Computed values

| Compound | Case | Method | Remark | Result |
|---|---|---|---|---|
| amorphous InGaZnO4 with a low mass density of 5.24 g cm⁻³ | In atom (bonded to 5 O; 2.79 Å from the defect) at interstitial H (charge -1; as H on metal; nearest metals Zn at 1.8 Å, In at 1.9 Å, In at 2.8 Å, Ga at 2.8 Å and In at 3.1 Å) | LAK on r2SCAN geometries | such values missed their lab check, which had only other elements; a learned potential made the glass; usually not the lowest form at this charge | quadrupole coupling constant C_Q of ¹¹⁵In 127 MHz |
| amorphous SiO2 with 4.1 OH per nm² | (dimethylamino)dimethyl(3,3,3-trifluoropropyl)silane adsorbed, 1.45 nm² cell, gas at 10 Pa | transition-state theory on optB88-vdW//r2SCAN+rVV10 | not checked against measurements; one patch of a glass that a learned potential made; the slab has a lower form | log10 of the equilibrium fractional coverage of the molecular (non-dissociated) precursor state at 250 °C, ignoring its reactions -2.6 |